Calculated properties

AgBi2F8 (110) surface (space group C2/m, #12), film 7.0 angstroms in thickness / GAM (remark: doubtful: it includes the strain energy of another functional's geometry) / γ_surf 0.17 J m-2
Ca3FeN3 (space group Cmcm), (001) surface, 12.4 Å film / PET-OMat-S (machine-learned potential) / γ_surf 0.69 J m-2
W2MoGe2Si4 (110) surface (space group I4mm, #107), film 6.9 angstroms in thickness / r2SCAN meta-GGA / γ_surf 2.17 J m-2
Ni2AgSn4 (10-11) surface (space group R-3m, #166), film 10.9 angstroms in thickness / HSE06 hybrid DFT (remark: doubtful: it includes the strain energy of another functional's geometry) / γ_surf 0.84 J m-2
TaW5 (110) surface (space group C2/m, #12), film 6.0 angstroms in thickness / EAM (force field) / γ_surf 2.86 J m-2
Sc3Pt2In (101) surface (space group P4/mmm, #123), film 9.4 angstroms in thickness / HISS (remark: doubtful: it includes the strain energy of another functional's geometry) / γ_surf 1.59 J m-2
La5Ag4Sn (space group P4/mmm), (110) surface, 10.5 Å film / r2SCAN meta-GGA / γ_surf 0.77 J m-2
GaAl3P2As2 (space group P3m1), (11-20) surface, 5.9 Å film / HSE06 hybrid DFT / γ_surf 0.82 J m-2
ThZn4 (100) surface (space group I4/mmm, #139), film 8.4 angstroms in thickness / r2SCAN+SOC / γ_surf 1.45 J m-2
BeCd2SeTe2 (space group Imm2), (010) surface, 8.5 Å film / GGA-PBEsol / γ_surf 0.33 J m-2
In3P2As (100) surface (space group C2, #5), film 12.6 angstroms in thickness / PET-OMAD-S (machine-learned potential) / γ_surf 0.61 J m-2
MgZr3Ti2 (space group P4/mmm), (110) surface, 6.4 Å film / r2SCAN meta-GGA / γ_surf 1.61 J m-2